Calculated properties

crystal & symmetry & functional & result \\
\hline
Sc$_4$Mn$_2$Cu$_3$C$_3$ & #15 & r2SCAN & ⟨V$_{Bader}$⟩(Sc) 10.5 Å³; ⟨V$_{Bader}$⟩(Mn) 11.2 Å³; ⟨V$_{Bader}$⟩(Cu) 20.5 Å³; ⟨V$_{Bader}$⟩(C) 14.0 Å³ \\
ScZnAl & #74 & r2SCAN & ⟨V$_{Bader}$⟩(Sc) 12.6 Å³; ⟨V$_{Bader}$⟩(Zn) 21.0 Å³; ⟨V$_{Bader}$⟩(Al) 17.9 Å³ \\
GdHg & #221 & r2SCAN & ⟨V$_{Bader}$⟩(Gd) 20.3 Å³; ⟨V$_{Bader}$⟩(Hg) 31.6 Å³ \\
Sc$_4$Au$_2$In$_5$ & #10 & r2SCAN & ⟨V$_{Bader}$⟩(Sc) 12.2 Å³; ⟨V$_{Bader}$⟩(Au) 25.9 Å³; ⟨V$_{Bader}$⟩(In) 28.1 Å³ \\
Ba$_3$YInS$_6$ & #167 & r2SCAN+rVV10 & ⟨V$_{Bader}$⟩(Ba) 26.3 Å³; ⟨V$_{Bader}$⟩(Y) 15.3 Å³; ⟨V$_{Bader}$⟩(In) 14.5 Å³; ⟨V$_{Bader}$⟩(S) 30.4 Å³ \\
Ba$_2$FeS$_3$ & #62 & r2SCAN+rVV10 & ⟨V$_{Bader}$⟩(Ba) 26.3 Å³; ⟨V$_{Bader}$⟩(Fe) 13.3 Å³; ⟨V$_{Bader}$⟩(S) 30.5 Å³ \\
YPdB$_4$ & #139 & r2SCAN & ⟨V$_{Bader}$⟩(Y) 13.8 Å³; ⟨V$_{Bader}$⟩(Pd) 16.4 Å³; ⟨V$_{Bader}$⟩(B) 9.0 Å³ \\
NiB$_{12}$H$_{12}$ & #15 & r2SCAN+rVV10 & ⟨V$_{Bader}$⟩(Ni) 10.7 Å³; ⟨V$_{Bader}$⟩(B) 6.8 Å³; ⟨V$_{Bader}$⟩(H) 10.6 Å³ \\
Ni$_2$MnV$_3$(PO$_4$)$_6$ & #1 & r2SCAN+U & ⟨V$_{Bader}$⟩(Ni) 10.3 Å³; ⟨V$_{Bader}$⟩(Mn) 7.6 Å³; ⟨V$_{Bader}$⟩(V) 7.1 Å³; ⟨V$_{Bader}$⟩(P) 2.8 Å³; ⟨V$_{Bader}$⟩(O) 14.8 Å³ \\
BaCu$_2$Ga$_3$ & #191 & r2SCAN & ⟨V$_{Bader}$⟩(Ba) 24.5 Å³; ⟨V$_{Bader}$⟩(Cu) 15.6 Å³; ⟨V$_{Bader}$⟩(Ga) 19.1 Å³ \\
Sc$_2$TiO$_5$ & #63 & r2SCAN & ⟨V$_{Bader}$⟩(Sc) 8.6 Å³; ⟨V$_{Bader}$⟩(Ti) 7.2 Å³; ⟨V$_{Bader}$⟩(O) 15.1 Å³ \\
orthorhombic YFeO3 & Pnma & r2SCAN+U & ⟨V$_{Bader}$⟩(Y) 12.1 Å³; ⟨V$_{Bader}$⟩(Fe) 7.3 Å³; ⟨V$_{Bader}$⟩(O) 12.3 Å³ \\